Simulation summary

Calculations on orthorhombic Ga2MoO10Se2 (Pnma, #62) with DFT (r2SCAN) yield a Se 4p PDOS per atom integrated over occupied states of 2.1, an occupied Se 4p band centre relative to the VBM of -4.64 eV, an O 2p PDOS per atom integrated over occupied states of 4.8 and an occupied O 2p band centre relative to the VBM of -2.47 eV.

Calculations on monoclinic intermetallic Ni7In3 (C2/m, #12) with DFT (r2SCAN) yield a mean atoms-in-molecules (AIM) charge on Ni of -0.20 e and a mean atoms-in-molecules (AIM) charge on In of 0.47 e.

Calculations on hexagonal francium niobium telluride FrNbTe3 (P6_3mc, #186) with r2SCAN+rVV10 yield a solar absorptance of an opaque sample of 65 %, a luminous transmittance of a 10 nm thick film of 60 %, a spectral width of the indefinite-permittivity range of 0.00 eV and an average interband contribution to Im(ε) in the 800–2500 nm range of 13.

Calculations on rhombohedral RaPbB2O6 (R-3, #148) with DFT (r2SCAN) yield a Pb 6s PDOS per atom integrated over occupied states of 0.9, an occupied Pb 6s band centre relative to the VBM of -7.52 eV, a Pb 6p PDOS per atom integrated over occupied states of 0.9, an occupied Pb 6p band centre relative to the VBM of -4.37 eV, a B 2p PDOS per atom integrated over occupied states of 1.0 and an occupied B 2p band centre relative to the VBM of -3.97 eV.

With hybrid DFT (HSE06), we obtain for monoclinic K2PtC4N4Br2 (P2_1/c, #14) a calculated band-gap energy of 3.19 eV.

Calculations on tetragonal magnesium chromium vanadium oxide Mg14CrVO16 (P4/mmm, #123) with r2SCAN+U shifted to the HSE06 gap yield an ordinary index no at 589 nm (E ⊥ c) of 1.73 and a refractive index along the c axis at 589 nm of 1.74.

Calculations on orthorhombic intermetallic LaNi2Sn (Pmma, #51) with DFT (r2SCAN) yield a resistivity–mean free path product along the worst axis of 19.9 ×10⁻¹⁶ Ω m².

With DFT (r2SCAN), we obtain for tetragonal nickel iridium gallium silicide Ni5Ir2GaSi2 (P4/mbm, #127) a Ni-3d N(EF) per eV per Ni atom of 0.91, an Ir-5d N(EF) per eV per Ir atom of 0.84, a Ga-4s N(EF) per eV per Ga atom of 0.044, a Ga-4p N(EF) per eV per Ga atom of 0.22 and a Si-3p N(EF) per eV per Si atom of 0.12.

With DFT (r2SCAN), we obtain for monoclinic Rh6SiB3 (P2_1/m, #11) a small-sphere absorption in water over the 400–700 nm range of 18 μm²/μm³ and a small-sphere absorption in water over the 700–1350 nm range of 5.5 μm²/μm³.

Calculations on orthorhombic Hg2RbBSe4 (I222, #23) with r2SCAN+rVV10 yield a VB1–VB2 splitting of 0.27 eV.

Calculations on orthorhombic intermetallic HfVIr (Imma, #74) with DFT (r2SCAN) yield a single-crystal elastic constant C44 of 105 GPa, a single-crystal elastic constant C55 of 91.3 GPa and a single-crystal elastic constant C66 of 79.3 GPa.

Calculations on triclinic PtB2S4O16 (P-1, #2) with r2SCAN+rVV10 yield an O 2p PDOS per atom integrated over occupied states of 4.6 and an occupied O 2p band centre relative to the VBM of -4.70 eV.